First-principles data

SevenNet-0 (machine-learned potential) gives hexagonal CdBaOS in P6_3mc a G_VRH of 17.88 GPa, a modulus of elasticity (Hill average) of 48.13 GPa, a C11 of 77.18 GPa, a C12 of 42.97 GPa, a C13 of 41.07 GPa and a C33 of 66.33 GPa.